Si(111), with one H on each top Si atom, after 5.2 exchanges per nm² of H for Cl, one impact of a neutral 25 eV Ar atom, incident along the normal, aimed at a point 0.1 Å from the highest Si atom, on a line that passes 0.10 Å from H 1.5 Å above the top and 0.10 Å from Si at the top, slab at 0 K, depths below the host's highest atom, negative above it / r²SCAN molecular dynamics (remark: one trajectory, not a mean) / gain in potential energy (at 349.8 fs) 11.24 eV
(111) surface of aluminum, initially bare, with 1.2 fluorine atoms added per square nanometer, recoil ejection of F from the surface, kick along the outward normal to the F atom, which has 1 F-Al bond to the surface and is outermost, 0.83 nm² cell at 0 K, one trajectory after a recoil of 6.61 eV / r²SCAN molecular dynamics (remark: the fragment may still share charge with the slab where its flight was stopped) / gain in potential energy (at 6.83 fs) 1.32 eV / gain in potential energy (at 14.77 fs) 2.67 eV / gain in potential energy (at 22.49 fs) 3.44 eV / gain in potential energy (at 33.21 fs) 4.06 eV / gain in potential energy (at 45.52 fs) 4.45 eV / gain in potential energy (at 56.68 fs) 4.71 eV
(10-10) surface of ruthenium, initially bare, with 6.5 oxygen atoms added per square nanometer, recoil ejection of O from the surface, kick along the outward normal to the O atom, which has 3 O-Ru bonds to the surface and is outermost, 0.92 nm² cell at 0 K, one trajectory after a recoil of 6.101 eV / r²SCAN molecular dynamics / gain in potential energy (at 6.56 fs) 1.57 eV / gain in potential energy (at 14.88 fs) 3.59 eV / gain in potential energy (at 25.95 fs) 4.48 eV / gain in potential energy (at 39.97 fs) 4.96 eV / gain in potential energy (at 62.83 fs) 5.31 eV
(110) surface of molybdenum, initially bare, with 7.2 chlorine atoms added per square nanometer, recoil ejection of MoCl2 from the surface, kick along the outward normal to the group MoCl2 as a whole with ligands that it shared with its neighbours, which has 10 Mo-Mo and 4 Cl-Mo bonds to the surface and whose Mo lies 1.90 Å below the highest atom, 0.84 nm² cell at 0 K, one trajectory after a recoil of 9.827 eV / r²SCAN molecular dynamics / gain in potential energy (at 190.78 fs) 8.80 eV / gain in potential energy (at 257.76 fs) 9.28 eV
monoclinic HfO2(-111), bare before 10.7 nm⁻² of HBr was added, recoil ejection of H3O from the surface, kick along the outward normal to the group H3O as a whole, which has no covalent bonds to the surface and whose O lies 1.57 Å below the highest atom, 1.31 nm² cell at 0 K, one trajectory after a recoil of 6.125 eV / r²SCAN molecular dynamics / gain in potential energy (at 6.71 fs) 0.28 eV / gain in potential energy (at 13.71 fs) 0.72 eV / gain in potential energy (at 20.67 fs) 0.79 eV / gain in potential energy (at 27.59 fs) 0.81 eV / gain in potential energy (at 34.38 fs) 1.05 eV / gain in potential energy (at 42.41 fs) 1.67 eV
reconstructed bare β-Si3N4(0001), one impact of a neutral 35 eV Ar atom, incident along the normal, aimed at a point 0.1 Å from the highest Si atom, on a line that passes 0.10 Å from Si 0.6 Å below the top and 1.66 Å from N at the top, slab at 0 K, depths below the host's highest atom, negative above it / r²SCAN molecular dynamics (remark: one trajectory, not a mean) / gain in potential energy (at 50.3 fs) 21.91 eV / gain in potential energy (at 70.6 fs) 21.67 eV / gain in potential energy (at 90.8 fs) 18.68 eV / gain in potential energy (at 110 fs) 14.46 eV / gain in potential energy (at 151.1 fs) 11.65 eV / gain in potential energy (at 276.4 fs) 6.78 eV
bare Ge(100) p(2x2) slab with tilted dimers, one impact of a neutral 15 eV Ar atom, incident along the normal, aimed at a point 0.1 Å from the highest Ge atom, on a line that passes 0.10 Å from Ge at the top and 1.87 Å from Ge 1.6 Å below the top, slab at 0 K, depths below the host's highest atom, negative above it / r²SCAN molecular dynamics (remark: one trajectory, not a mean) / gain in potential energy (at 1.3 fs) 0.00 eV / gain in potential energy (at 8.9 fs) 0.12 eV / gain in potential energy (at 16.7 fs) 0.89 eV / gain in potential energy (at 24.8 fs) 4.03 eV / gain in potential energy (at 33 fs) 9.46 eV / gain in potential energy (at 46.9 fs) 2.70 eV
bare (100) face of W, one impact of a neutral 15 eV He atom, incident along the normal, on a line that passes 1.86 Å from W at the top and 1.91 Å from W at the top, slab at 0 K, depths below the host's highest atom, negative above it / r²SCAN molecular dynamics (remark: one trajectory, not a mean) / gain in potential energy (at 253.9 fs) 10.17 eV
bare α-Al2O3(0001), recoil ejection of Al from the surface, kick 50° from the outward normal at a random open azimuth to the Al atom, which has 3 Al-O bonds to the surface and is outermost, 1.37 nm² cell at 0 K, one trajectory after a recoil of 24.06 eV / r²SCAN molecular dynamics / gain in potential energy (at 6.42 fs) 4.16 eV / gain in potential energy (at 11.98 fs) 6.08 eV / gain in potential energy (at 18.84 fs) 9.44 eV / gain in potential energy (at 26.41 fs) 11.31 eV / gain in potential energy (at 35.58 fs) 12.98 eV / gain in potential energy (at 45.47 fs) 14.03 eV
α-cristobalite SiO2(101) at 4.9 single silanols nm⁻² after addition of HF (2.5 nm⁻²), one impact of a neutral 50 eV Ar atom, incident along the normal, on a line that passes 1.30 Å from O 1.1 Å below the top and 0.26 Å from Si 2.1 Å below the top, slab at 0 K, depths below the host's highest atom, negative above it / r²SCAN molecular dynamics (remark: one trajectory, not a mean) / gain in potential energy (at 26.2 fs) 11.52 eV / gain in potential energy (at 32.1 fs) 25.92 eV / gain in potential energy (at 50.3 fs) 25.03 eV / gain in potential energy (at 128.3 fs) 28.24 eV / gain in potential energy (at 208.8 fs) 20.88 eV / gain in potential energy (at 262.2 fs) 18.68 eV
initially bare TiN(100), after 5.6 exchanges per nm² of N for O, one impact of a neutral 25 eV Ar atom, incident along the normal, aimed at a point 0.1 Å from the highest Ti atom, on a line that passes 0.10 Å from Ti 0.2 Å below the top and 1.94 Å from N at the top, slab at 0 K, depths below the host's highest atom, negative above it / r²SCAN molecular dynamics (remark: one trajectory, not a mean) / gain in potential energy (at 1.2 fs) -0.03 eV / gain in potential energy (at 7.1 fs) -0.05 eV / gain in potential energy (at 13 fs) -0.02 eV / gain in potential energy (at 18.9 fs) 0.66 eV / gain in potential energy (at 24.9 fs) 7.40 eV / gain in potential energy (at 28.7 fs) 15.48 eV
chlorine-terminated Si0.5Ge0.5 (100) in the 2×1 reconstruction with singly capped dimer atoms, one impact of a neutral 25 eV Xe atom, incident along the normal, aimed at a point 0.1 Å from the highest Si atom, on a line that passes 0.64 Å from Cl 1.9 Å above the top and 0.10 Å from Si at the top, slab at 0 K, depths below the host's highest atom, negative above it / r²SCAN molecular dynamics (remark: one trajectory, not a mean) / gain in potential energy (at 63.2 fs) 3.28 eV / gain in potential energy (at 82.7 fs) 5.18 eV / gain in potential energy (at 210.9 fs) 17.51 eV / gain in potential energy (at 336.9 fs) 14.00 eV / gain in potential energy (at 456.9 fs) 12.33 eV / gain in potential energy (at 612.9 fs) 10.73 eV